clean TiN (100) facet, reaction Ru(tmm)(CO)3 → Ru(tmm)(CO)2* + CO* (Ru(tmm)(CO)3 = tricarbonyl(trimethylenemethane)ruthenium) at a full inhibitor layer of CF3C2H4SH (bound by CF3C2H4SH → C3H4SF3* + ½ H2; 5.6 per nm²), less one molecule per cell,, supercell area 1.78 nm², p_gas = 10 Pa
functional: transition-state theory on optB88-vdW//r²SCAN+rVV10
remark: not checked against measurements; a structure isn't fully relaxed; from a constrained structure, not a true saddle; with estimated vibrations
log10 of the reaction probability per collision (250 °C): -30.6

amorphous HfO₂ film surface with an areal OH density of 6.7/nm², reaction [C6H5N]H* + Hf(NEtMe)4 → [C6H5N]Hf(NEtMe)3* + HNEtMe (Hf(NEtMe)4 = tetrakis(ethylmethylamido)hafnium) at a full inhibitor layer of aniline (bound by aniline + OH* → C6H6N* + H2O; 4.2 per nm²), less one molecule per cell,, supercell area 1.19 nm², p_gas = 10 Pa
functional: transition-state theory on rev-vdW-DF2//r²SCAN+rVV10
remark: not checked against measurements; one patch of a glass that a learned potential made; with estimated vibrations
log10 of the reaction probability per collision (250 °C): -11.0

Ru(0001) surface covered by disordered RuO₂ with 3.8 OH/nm² (Ru native-oxide model), reaction [C4H9S]* + MoCl5 → Cl* + [C4H9S]MoCl4 at a full inhibitor layer of butanethiol (bound by BuSH + OH* → C4H9S* + H2O; 3.8 per nm²), less one molecule per cell,, supercell area 1.57 nm², p_gas = 10 Pa
functional: transition-state theory on rev-vdW-DF2//r²SCAN+rVV10
remark: not checked against measurements; from a constrained structure, not a true saddle; its electronic state is in doubt; one patch of a glass that a learned potential made; the reference layer relaxed to a lower form; with estimated vibrations
log10 of the reaction probability per collision (400 °C): -1.2

bare Mo(110), reaction MoO2Cl2 → MoO2Cl* + Cl* at a full inhibitor layer of benzenethiol (bound by PhSH → C6H5S* + ½ H2; 2.0 per nm²), less one molecule per cell,, 1.54 nm² cell, gas at 10 Pa
functional: transition-state theory on rev-vdW-DF2//r²SCAN+rVV10
remark: not checked against measurements; an upper limit; with estimated vibrations
log10 of the reaction probability per collision (400 °C): 0.0

amorphous MoO3 with 4.1 OH per nm² (a model of molybdenum's native oxide), carrying the product of O-H* + MoCl5 → O-MoCl4* + HCl (with that O pulled off the surface), reaction MoOCl4* + H2 → MoHOCl3* + HCl, supercell area 1.46 nm², p_gas = 10 Pa
functional: transition-state theory on optB88-vdW//r²SCAN+rVV10
remark: not checked against measurements; an approximate top, which may be no true saddle; one patch of a glass that a learned potential made; the precursor's own reaction is doubtful; with estimated vibrations
log10 of the reaction probability per collision (250 °C): -15.3

Si₃N₄ (amorphous, 4.3 F and 4.3 NH per nm² of surface), reaction Mo(PhEt)2 → Mo(PhEt)* + PhEt (Mo(PhEt)2 = bis(ethylbenzene)molybdenum), supercell area 1.16 nm², p_gas = 10 Pa
functional: transition-state theory on rev-vdW-DF2//r²SCAN+rVV10
remark: this method missed its lab check on sticking probabilities; a lower path may exist; a structure isn't fully relaxed; an upper limit; from a constrained structure, not a true saddle; its edge-sharing tetrahedra may be unusually reactive; one patch of a glass that a learned potential made; the slab has a lower form; with estimated vibrations
log10 of the reaction probability per collision (250 °C): -19.1

bare Ru(0001) surface, reaction RuO4 → RuO3* + O* at a full inhibitor layer of (dimethylamino)dimethyl(octyl)silane (bound by SiMe2(nOct)(NMe2) → SiC12H28N* + ½ H2; 1.9 per nm²), supercell area 1.57 nm², p_gas = 10 Pa
functional: transition-state theory on optB88-vdW//r²SCAN+rVV10
remark: not checked against measurements; an unconfirmed saddle; with estimated vibrations
log10 of the reaction probability per collision (250 °C): 0.0

bare amorphous Al₂O₃ surface, reaction Mo(PhEt)2 → Mo(PhEt)* + PhEt (Mo(PhEt)2 = bis(ethylbenzene)molybdenum), supercell area 1.11 nm², p_gas = 10 Pa
functional: transition-state theory on HSE06-D3(BJ)//r²SCAN+rVV10
remark: r2SCAN+rVV10 missed its lab check on sticking probabilities; a lower path may exist; from a constrained structure, not a true saddle; one patch of a glass that a learned potential made; with estimated vibrations
log10 of the reaction probability per collision (250 °C): -3.5

amorphous SiO2 with 4.1 OH per nm², reaction [C4H9O3P]H* + Ru(EtCp)(dmpd) → [C4H9O3P]Ru(EtCp)* + Hdmpd (Ru(EtCp)(dmpd) = (2,4-dimethylpentadienyl)(ethylcyclopentadienyl)ruthenium) at a full inhibitor layer of butylphosphonic acid (bound by BuPO3H2 + OH* → PC4H10O3* + H2O; 3.4 per nm²), 1.45 nm² cell, gas at 10 Pa
functional: transition-state theory on r²SCAN+rVV10
remark: not checked against measurements; a higher saddle may lie on the way; an unconfirmed saddle; one patch of a glass that a learned potential made; the slab has a lower form; with estimated vibrations
log10 of the reaction probability per collision (250 °C): -13.4

bare W(110), reaction Hf(NO3)4 → HfN4O12* (with its ring open) at a full inhibitor layer of aniline (bound by aniline → C6H6N* + ½ H2; 2.7 per nm²), less one molecule per cell,, 1.48 nm² cell, gas at 10 Pa
functional: transition-state theory on optB88-vdW//r²SCAN+rVV10
remark: not checked against measurements; an upper limit; with estimated vibrations
log10 of the reaction probability per collision (250 °C): 0.0

pristine NiSi(010) in the Pnma setting, where b is the smallest lattice parameter, reaction [C4H9S]* + MoCl5 → Cl* + [C4H9S]MoCl4 at a full inhibitor layer of butanethiol (bound by BuSH → C4H9S* + H*; 4.4 per nm²), supercell area 1.13 nm², p_gas = 10 Pa
functional: transition-state theory on optB88-vdW//r²SCAN+rVV10
remark: not checked against measurements; each molecule is taken to wait as the bound ion; from a constrained structure, not a true saddle; the products lie above the transition state; the slab has a lower form; with estimated vibrations
log10 of the reaction probability per collision (400 °C): -3.9

hydroxylated m-ZrO₂(1̄11) with 4.5 × 10¹⁴ bridging OH/cm², reaction [C2H5O]* + MoCl5 → Cl* + [C2H5O]MoCl4 at a full inhibitor layer of ethanol (bound by EtOH + OH* → C2H5O* + H2O; 4.5 per nm²), less one molecule per cell,, supercell area 1.33 nm², p_gas = 10 Pa
functional: transition-state theory on rev-vdW-DF2//r²SCAN+rVV10
remark: not checked against measurements; no saddle was found; the products lie above the transition state; with estimated vibrations
log10 of the reaction probability per collision (400 °C): 0.0

bare Cu(111) surface, reaction Mo(PhEt)2 → C16H19Mo* + H* (by C-H scission; Mo(PhEt)2 = bis(ethylbenzene)molybdenum), supercell area 1.48 nm², p_gas = 10 Pa
functional: transition-state theory on optB88-vdW//r²SCAN+rVV10
remark: r2SCAN+rVV10 missed its lab check on sticking probabilities; a structure isn't fully relaxed; the path was followed in a higher electronic state; the saddle may be that of another motion; with estimated vibrations
log10 of the reaction probability per collision (250 °C): -5.0

OH-terminated wz-CoO(0001), 5.7 bridge-bonded OH per nm², a model for cobalt's native oxide, reaction C4H9O3P* + H* + H2O → BuPO3H2 + OH* at a full inhibitor layer of butylphosphonic acid (bound by BuPO3H2 → PC4H10O3* + H*; 2.8 per nm²), supercell area 1.40 nm², p_gas = 10 Pa
functional: transition-state theory on r²SCAN+rVV10
remark: this method missed its lab check on layers' densities and losses; a higher saddle may lie on the way; an unconfirmed saddle; with estimated vibrations
log10 of the reaction probability per collision (250 °C): -14.7

Si₀.₅Ge₀.₅(100) with OH on the Si end and H on the Ge end of each dimer, placed on alternate sides of the row, reaction MoF6 → MoF6* (in which the surface's Si-Ge bond parts), supercell area 1.22 nm², p_gas = 10 Pa
functional: transition-state theory on rev-vdW-DF2//r²SCAN+rVV10
remark: this method missed its lab check on sticking probabilities; a spin crossing wasn't calculated; its electronic state is in doubt; one random arrangement of the alloy; the path was followed in a higher electronic state; with estimated vibrations
log10 of the reaction probability per collision (250 °C): -3.0

pristine C54-TiSi₂(001), reaction MoO2Cl2 → MoO2Cl* + Cl* at a full inhibitor layer of bis(dimethylamino)dimethylsilane (bound by SiMe2(NMe2)2 → SiC4H12N* + C2H6N*; 1.3 per nm²), less one molecule per cell,, supercell area 1.57 nm², p_gas = 10 Pa
functional: transition-state theory on r²SCAN+rVV10
remark: not checked against measurements; an upper limit; the slab has a lower form; with estimated vibrations
log10 of the reaction probability per collision (400 °C): 0.0